rev-vdW-DF2 run on Ir(CH2CHCH2)3* dissociation to Ir(CH2CHCH2)2(CH2CHCH)* + H* on CH2CHCH2/Ir(111) with 1.9 CH2CHCH2 species/nm², surface cell area 1.61 nm² (remark: this method missed its lab check on clean surfaces' barriers) finished: transition-state energy relative to the adsorbed reactant = 0.73 eV
RPBE//rev-vdW-DF2 run on the reaction HCOOH* → HCO* + OH* on Mo(321) precovered with 10.8 F per nm², 1.11 nm² cell (remark: the reactant is unbound in this method, so this means little) finished: transition-state energy relative to the adsorbed reactant = 1.04 eV
RPBE//rev-vdW-DF2 run on the reaction SiH3CH3* → CH3* + SiH3* on Si-terminated MnP-type RhSi(011) (axes b < a < c) precovered with 12.6 Si per nm², 1.58 nm² cell (remark: the search may have missed a lower arrangement of the layer; the reactant is unbound in this method, so this means little) finished: transition-state energy relative to the adsorbed reactant = 1.77 eV
optB88-vdW//rev-vdW-DF2 run on reaction Al(CH3CH(CH2)CH3)3* → Al(CH3CH(CH2)CH3)2* + CH3CH(CH2)CH3* on Al/Ni-terminated NiAl(110) precovered with 2.4 Me-amd per nm², 1.64 nm² cell, Me-amd: N,N'-dimethylacetamidinate (remark: the same calculation in rev-vdW-DF2 missed its lab check on clean surfaces' barriers; it may split as it lands; the layer rearranges into a higher form than its reference, and a lower one may exist) finished: transition-state energy relative to the adsorbed reactant = 0.88 eV
rev-vdW-DF2 run on the reaction CH3CH* → CH2CH* + H* on Si-terminated HfSi(210) (axes b < c < a) (remark: this method missed its lab check) finished: transition-state energy relative to the adsorbed reactant = 0.79 eV
optB88-vdW//rev-vdW-DF2 run on the reaction Ru(CH2CHCHCH2)(PhEt)* → Ru(CH2CHCHCH2)* + PhEt* on Ru(10-11), PhEt: ethylbenzene (remark: the same calculation in rev-vdW-DF2 missed its lab check; an adsorbate's ring lies on the surface, and has nearly left its metal) finished: transition-state energy relative to the adsorbed reactant = 0.18 eV
r²SCAN+rVV10//rev-vdW-DF2 run on surface step AlH3(N(CH3)3)* → AlH2(N(CH3)3)* + H* on the Al/Ru-terminated RuAl(110) surface (remark: the same calculation in rev-vdW-DF2 missed its lab check; it probably has a faster way to split; the slab's lower magnetic state isn't used) finished: transition-state energy relative to the adsorbed reactant = 0.07 eV, transition-state energy relative to the gas-phase reactant = -4.06 eV
r²SCAN+rVV10//rev-vdW-DF2 run on splitting of H2* into 2 H* on Si-terminated tetragonal MoSi2(112) with Cl precoverage of 8.1 per nm², surface cell area 1.24 nm² (remark: the same calculation in rev-vdW-DF2 missed its lab check on clean surfaces' barriers; the surface itself rearranges; the layer rearranges into a lower form than its reference; the layer has a lower arrangement that the search missed; counts from the reactant's rearranged layer; may include a further rebuilding of the surface; DFT didn't follow the whole path) finished: transition-state energy relative to the adsorbed reactant = 0.69 eV
RPBE//rev-vdW-DF2 run on breakdown of CHCCCHCO already adsorbed on rhodium (100) into CHCCCH* and CO* finished: transition-state energy relative to the adsorbed reactant = 0.33 eV
RPBE//rev-vdW-DF2 run on surface reaction AlH2(N(CH3)3)(ads) → AlH2(ads) + N(CH3)3(ads) on Pt(111) (remark: a pose with a barely broken bond is lower; the path may rise further; only an estimate, as no saddle converged; further bonds break past the saddle) finished: transition-state energy relative to the adsorbed reactant = 0.45 eV
RPBE//rev-vdW-DF2 run on dissociation step Co(CO)3(NO)(ad) → Co(CO)2(NO)(ad) + CO(ad) on Al/Co-terminated CoAl(110) precovered with 17.6 × 10¹⁴ Co atoms/cm², surface cell area 0.91 nm² (remark: may include the slab's own magnetism; it may split as it lands; only an estimate, as no saddle converged; further bonds break past the saddle) finished: transition-state energy relative to the adsorbed reactant = 0.54 eV
optB88-vdW//rev-vdW-DF2 run on formation of TaBr4* and an adsorbed nitrogen atom from TaNBr4* on nitrogen-terminated ε-TaN(10-11) (remark: the same calculation in rev-vdW-DF2 missed its lab check; a lower path, on which other bonds change too, may exist) finished: transition-state energy relative to the adsorbed reactant = 2.41 eV
rev-vdW-DF2 run on reaction Hf(N(CH3)2)3(NH2)(Cp)* → Hf(N(CH3)2)3(Cp)* + NH2* on Hf/N-terminated HfN(100) (remark: this method missed its lab check; only an estimate, as no saddle converged) finished: transition-state energy relative to the adsorbed reactant = 0.90 eV
rev-vdW-DF2 run on the reaction Al(N(CH3)2)2(Me-amd)* → Al(N(CH3)2)2* + Me-amd* on Al/Cu-terminated θ-CuAl2(101), Me-amd: N,N'-dimethylacetamidinate (remark: this method missed its lab check; the surface itself rearranges) finished: transition-state energy relative to the adsorbed reactant = 0.58 eV, transition-state energy relative to the gas-phase reactant = -1.66 eV
RPBE//rev-vdW-DF2 run on SiF3CH3* → SiF2CH3* + F* elementary reaction on Si-terminated ZrSi2 ((021) facet, axes c < a < b) (remark: DFT didn't follow the whole path; the reactant is unbound in this method, so this means little) finished: transition-state energy relative to the adsorbed reactant = 0.80 eV
rev-vdW-DF2 run on splitting of H2* into 2 H* on Si-terminated tetragonal WSi2(112) with Cl precoverage of 9.6 per nm², surface cell area 1.24 nm² (remark: this method missed its lab check on clean surfaces' barriers; a stray imaginary mode, so a lower structure may lie near; the surface itself rearranges; the layer rearranges into a lower form than its reference; the barrier may be far too high, as the path may not begin at the reactant's lowest pose; the saddle has no imaginary mode on a rigid slab; counts from the reactant's rearranged layer; the search may have missed a lower arrangement of the layer; may include a further rebuilding of the surface; DFT didn't follow the whole path) finished: transition-state energy relative to the adsorbed reactant = 0.64 eV
RPBE//rev-vdW-DF2 run on decomposition CHCHCHCC* → CHCHCH* + C2* on CuAl(001) in its η2 phase (Al/Cu-terminated, axes b < c < a) (remark: the surface itself rearranges) finished: transition-state energy relative to the adsorbed reactant = 0.97 eV
r²SCAN+rVV10//rev-vdW-DF2 run on the reaction Al(iPr-amd)Cl2* → AlCl2* + iPr-amd* on Al-terminated Ni2Al3(10-11), iPr-amd: N,N'-diisopropylacetamidinate (remark: the same calculation in rev-vdW-DF2 missed its lab check) finished: transition-state energy relative to the adsorbed reactant = 0.78 eV, transition-state energy relative to the gas-phase reactant = -1.04 eV
rev-vdW-DF2 run on reaction SiOCH(CH3)2* → CH3CH(CH3)O* + Si* on Si/Ti-terminated C54-TiSi2(131) (axes a < b < c) (remark: this method missed its lab check) finished: transition-state energy relative to the adsorbed reactant = 0.12 eV
RPBE//rev-vdW-DF2 run on dissociation of adsorbed SiCl2 into adsorbed SiCl and Cl on the F-covered, Si-terminated Mo3Si(110) surface (14.8 F nm⁻²), surface cell area 1.35 nm² (remark: the surface itself rearranges; the layer rearranges into a lower form than its reference; the layer has a lower arrangement that the search missed; the barrier may be too high, as the path starts above the reactants' lowest state; counts from the reactant's rearranged layer; the top may be too high, as its layer is in a higher form than the reactant's; may include a further rebuilding of the surface; only an estimate, as no saddle converged) finished: transition-state energy relative to the adsorbed reactant = 1.71 eV
r²SCAN+rVV10//rev-vdW-DF2 run on surface reaction SiF2N(CH3)2_ads → N(CH3)2_ads + SiF2_ads at the Si/Ti-terminated (0001) surface of Ti5Si3 (remark: the same calculation in rev-vdW-DF2 missed its lab check; run without spin, with rev-vdW-DF2's change with spin added; the program warned about an electronic state; the barrier may be too low, as DFT didn't follow the whole path) finished: transition-state energy relative to the adsorbed reactant = 1.42 eV
r²SCAN+rVV10//rev-vdW-DF2 run on dissociation of adsorbed CH2NH into CHNH* and H* on Al-terminated ZrAl3(110) (D0₂₃ structure) (remark: the same calculation in rev-vdW-DF2 missed its lab check) finished: transition-state energy relative to the adsorbed reactant = 0.80 eV, transition-state energy relative to the gas-phase reactant = -1.12 eV